Calculated properties

[PBEsol on HSE06 geometries] β-Ga2O3 in C2/m, Be on Ga's site next to a vacancy of Ga, charge -1, spin 1/2, on the Ga site with 4 O at a mean 1.84 Å and the Ga site with 6 O at a mean 2.00 Å, about C1 symmetry, nucleus: Ga with 4 O at 1.80 to 1.97 Å, 2.78 Å from the atom with the most spin (remark: this charge is never the stable one; the ground state is unsure): C_Q(⁶⁹Ga) = 45.5 MHz, Voronoi spin population of the atom = 0.000 electrons
[r2SCAN+rVV10] H-terminated Si(100)-(2×1) (one H per dimer atom), band of the C-C stretch of CH3 bonded to C (the lower in wavenumber of 2 such; 2 modes per cell) at the reacting site after the step Si-H* + Ir(acac)3 → Si-Ir(acac)2* + Hacac, supercell cross-section 1.2 nm² (remark: not checked against measurements; the product may have lower forms): infrared intensity per cell for polarization perpendicular to the surface = 0.5 km/mol
[PW6B95-D3(BJ)//ωB97X-D3(BJ)] the gas-phase abstraction Ta(CH3O)5 + Cl → Ta(CH3O)4(HCHO) + HCl (remark: the same calculation in ωB97M-V missed its lab check on transition metals' reaction enthalpies): ΔH_rxn at 298 K = -44.3 kJ mol⁻¹
[B3LYP-D4/C-PCM] transition state in the aqueous oxidation of the Ge-H bond of GeH2(GeH3)-H (a cluster model of germanium) by peracetic acid with HF, 3 further explicit waters, etchant at 1 mol/L, its parts already together, one-step oxidation; at this point: Ge-O forms, H-O forms, Ge-H breaks, O-O breaks and 2 H transfers: length of the Ge–H bond to the leaving group = 1.635 Å, imaginary frequency (absolute value) = 806 cm-1, r(Ge–O, forming) = 2.977 Å, attack angle relative to the bond to the leaving group = 11 deg